| Compound | Space group | Case | Method | Remark | Formation energy [eV] |
|---|---|---|---|---|---|
| V3NbTa2N6 | P-6, #174 | neutral vanadium antisite on the Ta site (site 2 of 2), 36-atom cell, from the pure elements | mBEEF | doubtful: it includes the strain energy of another functional's geometry | 0.58 |
| ZrAsS | C2/m, #12 | Va_S^×, 30-atom cell, from the pure elements | r2SCAN+SOC | doubtful: it includes the strain energy of another functional's geometry | 3.20 |
| Sn12GeSiO16 | P3m1 | neutral Sn vacancy (site 1 of 4), 30-atom cell, from the pure elements | mBEEF | doubtful: it includes the strain energy of another functional's geometry | 3.22 |
| WLi2F6 | P-31m, #162 | O_i^×, 27-atom cell, from the pure elements | SCAN+rVV10 | doubtful: it includes the strain energy of another functional's geometry | -3.95 |
| GaNiCoSc | F-43m, #216 | Co_Sc^×, 32-atom cell, from the pure elements | PBEsol | - | 1.68 |
| Hf2TiInN | P4/mmm | neutral Hf-on-Ti antisite, 30-atom cell, from the pure elements | PET-MAD-S 1.6 (machine-learned potential) | - | 0.38 |
| Ag9In4 | P-43m | neutral Ag-on-In antisite (9-fold site), 52-atom cell, Ag-rich | r2SCAN+D4 | doubtful | -0.14 |
| MoV2 | Fd-3m, #227 | Va_Mo^×, 24-atom cell, Mo-rich | MACE-MPA-0 (machine-learned potential) | - | 4.23 |